* SiPtO4 in Cmmm: DFT (r2SCAN) formation enthalpy -1.67 eV/atom
* BaCaSe2 in P6_3/mmc: DFT (r2SCAN) lowest zone-center optical phonon frequency (negative if imaginary) 52.86 cm-1
* ScSnIO6 in P312: MACE-MPA-0 (machine-learned potential) elastic stiffness coefficient c44 25.92 GPa, Voigt-Reuss-Hill Poisson ratio ν_VRH 0.330, aggregate compressional wave velocity VP 4.925 km s⁻¹, transverse elastic wave velocity in the polycrystal 2.483 km s⁻¹, Debye temperature from elastic wave velocities 337.2 K
* Ti5Si in Cmmm: hybrid DFT (HSE06) V/N 16.1 Å³/atom
* KAgO2 in C2/c: DFT (LDA) formation enthalpy -0.93 eV/atom
* CdSc3C in Pm-3m: DFT (r2SCAN) theoretical density 4.564 g/cc, avg. NN distance rNN 2.465 Å, lattice parameter a 4.552 Å, mean C-site bond distance (CN = 6) 2.276 Å
* SrSiAs2 in I-42d: DFT-PBEsol CBM effective mass 0.38 m_0
* V4Ir in C2/m: DFT-PBEsol (remark: without LO-TO splitting) highest Γ-point phonon frequency 313 cm-1
* 8H-SiC, +3% strain applied along the [0001] axis: hybrid DFT (HSE06) calculated band-gap energy 2.56 eV [experimental value: unstrained SiC (8H, P63mc): band gap 2.86 eV (indirect, exciton gap)]
* CdZn4Se2Te3 in R3m, +1% uniaxial strain along [1-100]: DFT-PBEsol elastic strain energy 0.500 meV per atom, tension-positive uniaxial stress 0.600 GPa
* AlScIn2N4 in C2/m: PET-OMat-S+D3(BJ) (machine-learned potential) K0 196 GPa
* HgCd3SeTe3 in P3m1: Stillinger-Weber (force field) K0 45 GPa